Computed values

With HSE06, we obtain for orthorhombic Cs₃TlPb₄ in Pmmn a computed minimum direct band gap of 0.95 eV.
With HSE06, we obtain for KSc2InS4 in P2/m a computed minimum direct band gap of 1.60 eV.
With HSE06, we obtain for triclinic Be₃H₄ClF in P1 a computed minimum direct band gap of 6.99 eV and a density of 1.26 g/cm3.
With HSE06, we obtain for rhombohedral ZnNi₂TeO₆ in R3 a computed minimum direct band gap of 3.07 eV.